DFT results

Calculations on the reaction Ir(EtCp)(chd)(g) + 13 (CH3)2NNH2(g) → Ir(s) + 13 CH3NCH2(g) + 13 HCN(g) + 43/2 H2(g) (chd: 1,3-cyclohexadiene) with rev-vdW-DF2 (remark: this method missed its lab check, putting depositions too far uphill) yield an electronic contribution to the reaction energy of 23.84 eV, a ΔG at 200 °C with each gas at 1 bar of -5.89 eV, a ΔG at 300 °C with each gas at 1 bar of -10.77 eV and a ΔG at 400 °C with each gas at 1 bar of -15.72 eV.
Calculations on the reaction Ru(CH2CHCH2)2(cod)(g) + 39/2 O2(g) → Ru(s) + 14 CO2(g) + 11 H2O(g) (cod: 1,5-cyclooctadiene) with rev-vdW-DF2 (remark: this method missed its lab check, putting depositions too far uphill) yield an electronic contribution to the reaction energy of -81.42 eV, a ΔG at 200 °C with each gas at 1 bar of -84.08 eV, a ΔG at 300 °C with each gas at 1 bar of -84.73 eV and a ΔG at 400 °C with each gas at 1 bar of -85.38 eV.